{"formula": "Cd2AlNS2", "sg": "Cmc2_1", "xc": "evGW0@PBEsol", "theoretical lowest direct band-gap energy E_dir [eV]": 2.608}
{"formula": "V2CuGa", "sg": "Ama2", "xc": "AM05", "remark": "doubtful: it includes the strain energy of another functional's geometry", "formation energy [eV/atom]": -0.02}
{"formula": "CaCuAuSn2", "sg": "P1", "xc": "hybrid DFT (HSE06)", "DOS near E_F (about ±0.4 eV) [states/eV per atom]": 0.321}
{"formula": "Ti2Fe", "sg": "I4/mmm", "case": "+1% biaxial strain in the (110) plane", "xc": "EAM (force field)", "remark": "doubtful: it relaxed to a cell whose proportions differ from the given one's by over 8%", "atomic volume [A^3/atom]": 15.3}
{"formula": "Pt2AgNiSi4", "sg": "Pm", "xc": "DFT (r2SCAN)", "D_calc [g/cm^3]": 9.414, "avg. NN distance r_NN [Å]": 2.387, "a-axis length [Å]": 5.512, "b lattice parameter [Å]": 3.551, "c-axis lattice parameter [Å]": 6.031, "cell angle beta (conventional cell) [degrees]": 90.44}
{"formula": "HfZr2MoN4", "sg": "C2", "xc": "DFT (PBEsol)", "atomic volume [A^3/atom]": 11.2}
{"formula": "FeSn2", "sg": "Fddd", "xc": "DFT (PBEsol)", "net spin moment [μB/atom]": 0.52}
{"formula": "CrPtPdNi", "sg": "P2/m", "case": "(010) plane strained biaxially by -0.8%", "xc": "DFT (PBEsol)", "DOS near E_F (about ±0.4 eV) [states/eV per atom]": 1.223, "maximum local spin moment [μ_B]": 2.794, "elastic strain energy [meV per atom]": 2.082, "avg. in-plane stress (+ = tension) [GPa]": -3.071}
{"formula": "scheelite-type ScVO4", "case": "-2.4% [110] uniaxial strain", "xc": "PET-OMat-S (machine-learned potential)", "elastic strain energy [meV per atom]": 0.762, "applied uniaxial stress (σ > 0 for tension) [GPa]": -0.949}
{"formula": "Ag7Zn3", "sg": "C2/m", "case": "(001) plane strained biaxially by -2%", "xc": "DFT (r2SCAN)", "a-axis length [Å]": 9.360, "b lattice parameter [Å]": 2.826, "c-axis lattice parameter [Å]": 12.42, "D_calc [g/cm^3]": 9.801, "avg. NN distance r_NN [Å]": 2.755, "shortest Ag–neighbor distance in the first coordination shell [Å]": 2.720}
{"formula": "ZnSnS3", "sg": "R-3", "xc": "DFT (r2SCAN)", "harmonic mean of the directional hole effective masses [m₀]": 0.548}
{"formula": "Ca2MgPd4Ga3", "sg": "P-4m2", "xc": "r²SCAN+SOC", "formation energy [eV/atom]": -0.75}
{"formula": "C6H14N4O4S2", "sg": "P-1", "case": "at 2 GPa", "xc": "evGW0@r²SCAN", "theoretical energy gap [eV]": 5.79}
{"formula": "Ti4ZnRh", "sg": "P4/nmm", "case": "-1.5% uniaxial strain along [110]", "xc": "DFT (r2SCAN)", "a-axis length [Å]": 3.029, "c-axis lattice parameter [Å]": 20.43, "D_calc [g/cm^3]": 6.374, "avg. NN distance r_NN [Å]": 2.695, "shortest Ti–neighbor distance in the first coordination shell [Å]": 2.657, "maximum first-shell Ti–neighbour separation r_max [Å]": 3.543}
{"formula": "V2WFe", "sg": "Fm-3m", "xc": "BLYP", "atomic volume [A^3/atom]": 13.7}
{"formula": "Zr2AuAg", "sg": "Pmma", "xc": "DFT (r2SCAN)", "formation energy [eV/atom]": -0.38}
{"formula": "HfCoSi", "sg": "R-3m", "case": "fixed VCoSi cell", "xc": "DFT (r2SCAN)", "avg. NN distance r_NN [Å]": 2.292, "Hf-site bond length averaged over the 10 nearest neighbours [Å]": 2.635}
{"formula": "Ca2RhZnO6", "sg": "C2/m", "case": "at 2.5 GPa", "xc": "DFT (LDA)", "DOS near E_F (about ±0.2 eV) [states/eV per atom]": 0.635, "DOS spin polarization near E_F [%]": -1.86, "maximum local spin moment [μ_B]": 0.735}
{"formula": "CdMnSi", "sg": "P4/nmm", "xc": "DFT (PBEsol)", "remark": "not the ground state", "formation energy [eV/atom]": -0.04}
{"formula": "GdNb2Al4", "sg": "I4/mmm", "xc": "PET-OMat-S (machine-learned potential)", "atomic volume [A^3/atom]": 18.8}
{"formula": "CdAg3", "sg": "C2/m", "xc": "DFT (PBEsol)", "theoretical energy gap [eV]": 0.00}
{"formula": "CuTa2Sb3", "sg": "P-4m2", "xc": "DFT (PBEsol)", "DOS near E_F (about ±0.2 eV) [states/eV per atom]": 0.552, "modulus of rigidity (Hill average) [GPa]": 82.38, "modulus of elasticity (Hill average) [GPa]": 207.0, "c11 [GPa]": 206.7, "c12 [GPa]": 109.9, "c13 [GPa]": 94.65}
{"formula": "Ti2MoCo", "sg": "Fm-3m", "xc": "LAK", "DOS near E_F (about ±0.2 eV) [states/eV per atom]": 0.894, "mean magnitude of the group velocity on the Fermi surface [10⁵ m/s]": 3.359}
{"formula": "Cr2Co3Cu", "sg": "P4/mmm", "xc": "SevenNet-0 (machine-learned potential)", "atomic volume [A^3/atom]": 11.1}